Simulation summary

PW91 gives neutral Se on the Sn site in stannite-type Cu<sub>2</sub>HgSnSe<sub>4</sub> (32-atom cell, μ<sub>i</sub> = μ<sub>i</sub>(pure element)) (remark: doubtful: it includes the strain energy of another functional's geometry) an energy of formation of 1.96 eV.
PBE gives InAlBi<sub>2</sub> (R-3m) a lattice constant a of 4.267 Å, a unit cell dimension c of 22.27 Å, a density ρ of 7.939 g/cm^3, a nearest-neighbor distance averaged over all atoms of 3.021 Å and a shortest interatomic distance d<sub>min</sub> of 2.952 Å.